Computed values

compound; symmetry; system; method; remark; result
amorphous In-Ga oxide (In:Ga = 2:1); -; "O atom (bonded to 4 In; 3.40 Å from the defect) at interstitial H (charge +1; as a hydroxyl; nearest metals In at 2.3 Å, In at 2.5 Å, In at 2.8 Å, In at 2.8 Å and In at 2.8 Å)"; r2SCAN meta-GGA; "not checked against measurements; a learned potential made the glass; without the cell's charged background, about 0.2 eV higher per unit of positive charge; with the core hole its sign may differ"; "O 1s BE shift (initial state only) vs. mean O BE of the defect-free film 0.13 eV; ΔE_B(O 1s, initial state) with respect to the same site in the defect-free cell 0.00 eV"
amorphous In-Zn mixed oxide with a molar In-to-Zn ratio of 2:1; -; "O atom (bonded to 3 In and 1 Zn; 2.91 Å from the defect) at interstitial H (charge +1; as a hydroxyl; nearest metals In at 2.6 Å, In at 2.6 Å, In at 2.9 Å, In at 3.4 Å and In at 3.5 Å)"; LAK on r2SCAN geometries; "such values missed their lab check; a learned potential made the glass"; ¹⁷O C_Q 2.84 MHz
bixbyite yttrium(III) oxide; -; Zn_Y, charge +1, spin 1, on the Y site with 6 O at a mean 2.28 Å, about C2 symmetry, nucleus: Y with 6 O at 2.24 to 2.33 Å, 2.26 Å from the atom with the most spin, mean of 2 alike; HSE06 hybrid DFT; "a lower, rearranged state exists; the isotropic part lacks core polarization"; "yttrium-89 principal hyperfine coupling closest to zero 4.04 MHz; intermediate-magnitude principal value of the ⁸⁹Y hyperfine tensor 4.13 MHz; ⁸⁹Y hyperfine A-tensor eigenvalue of largest magnitude 4.34 MHz"
amorphous In-Zn mixed oxide with a molar In-to-Zn ratio of 1:5; -; "Zn atom (neighbours O at 1.94, 2.01 and 2.04 Å; H at 1.66 Å; nearest metal Zn at 2.73 Å; 1.66 Å from the defect) at an O vacancy holding two H (charge 0; as two H on metals; the missing O was bonded to 4 Zn; nearest metals Zn at 1.9 Å, Zn at 1.9 Å, Zn at 2.3 Å, Zn at 2.4 Å and Zn at 3.1 Å)"; LAK on r2SCAN geometries; "such values missed their lab check; a learned potential made the glass"; "QCC C_Q for Zn-67 9.7 MHz; η (EFG) 0.82"
amorphous InGaZnO4; -; "H atom (neighbours Zn at 1.68 Å (which has 3 O), In at 1.99 Å (4 O); nearest O at 2.80 and 2.90 Å) at an O vacancy holding one H (charge -1; as H on metal; the missing O was bonded to 3 In and 1 Zn; nearest metals In at 1.7 Å, Zn at 1.7 Å, In at 2.1 Å, In at 2.5 Å and Ga at 3.6 Å)"; HSE06 on r2SCAN geometries; "such values missed their lab check, which had only other elements; a learned potential made the glass; it may ionize in a larger cell; metals trap two of the electrons, and in HSE06 such forms are almost never as stable as charge +1"; "²H C_Q 0.046 MHz; η (EFG) 0.53"
amorphous Ga-Zn oxide (Ga:Zn = 1:5); -; "O atom (bonded to 1 Ga and 2 Zn; 3.44 Å from the defect) at an O vacancy (charge 0; the missing O was bonded to 4 Zn; nearest metals Zn at 1.3 Å, Zn at 1.7 Å, Zn at 1.8 Å, Zn at 2.9 Å and Zn at 3.5 Å)"; r2SCAN meta-GGA; "such values missed their lab check; a learned potential made the glass"; "¹⁷O C_Q 5.06 MHz; η (EFG) 0.37"
beta-Si3N4; P63/m; Bi on Si's site, charge -1, Bi relaxed off the site, like an interstitial beside a vacancy, no free-carrier scattering, averaged over directions; PBEsol (partly with r2SCAN force constants) + T-matrix and Boltzmann transport; "the same calculation in r2SCAN missed its lab check on dopants that give free carriers; the defect's scattering is probably a little low; this method makes the pure crystal's conductivity far too high"; "300 K lattice thermal conductivity at a defect density of 1E17 cm-3 161 W m-1 K-1; phononic thermal conductivity at 300 K with 1 × 10¹⁸ defects per cubic centimeter 152 W m-1 K-1; κ_lat(300 K) at a defect concentration of 1×10¹⁹ cm⁻³ 113 W m-1 K-1; phononic thermal conductivity at 300 K with 1 × 10²⁰ defects per cubic centimeter 43.6 W m-1 K-1"
Si0.5Ge0.5(100) with OH-terminated Si and H-terminated Ge on every dimer, on alternate sides of the row; -; "reaction O-H* + Si2Cl6 → O-Si(SiCl3)Cl2* + HCl (first ligand exchange; SiCl3 = trichlorosilyl), 1.22 nm² cell"; transition-state theory on r2SCAN+rVV10; "this method missed its lab check on barriers; one random arrangement of the alloy"; "log10(k/s⁻¹) from the adsorbed state at 300 °C 7.1; log10(k/s⁻¹) from the adsorbed state at 400 °C 7.8"
trigonal Al3Ni2; P-3m1, #164; vacancy-mediated migration of sodium, on Ni's site, paired with a vacancy of Ni; r2SCAN meta-GGA; "this method missed its lab check; an upper bound"; activation energy of diffusion at a fixed vacancy concentration 1.38 eV
SiH3SiHSiH3 adsorbate on the Si termination of Mo3Si(110) with an existing CO adlayer (3.0 CO nm⁻²); -; 1.35 nm² cell; rev-vdW-DF2; an adsorbate has partly split; "q_Bader(ads) -0.31 e; work function change upon adsorption, ΔΦ -0.39 eV; upper end of the adsorbate's harmonic vibrational spectrum 2176 cm-1"
InAl3P4; P-43m; Zr on Al's site, an ordered alloy; DD-RSH-CAM; this method missed its lab check on levels; full width at half maximum of the emission band at 300 K for hole capture at charge 0 0.22 eV
aqueous Si(SiH3)2(OH)-SiH3 + H2O reaction assisted by NH3 (Si–Si cleavage in a cluster model of silicon); -; 3 further explicit waters, etchant at 1 mol/L, direct path with no adduct; LC-ωPBE-D3(BJ)/SMD//B3LYP-D4; this method missed its lab check; "Gibbs free energy of the reactant complex relative to the separated reactants at 25 °C 16.5 kJ/mol; Gibbs free energy of TS1 (Si–O formation, Si–Si cleavage and H transfer) relative to the separated reactants at 25 °C 68.7 kJ/mol; relative Gibbs energy ΔG of the intermediate (bond cleaved, incoming group bound to the central atom, 25 °C, separated reactants as zero) 56.5 kJ/mol; Gibbs free energy of the second transition state (H transfer) relative to the separated reactants at 25 °C 53.9 kJ/mol; ΔG of the product complex vs. separated reactants (25 °C) -67.3 kJ/mol"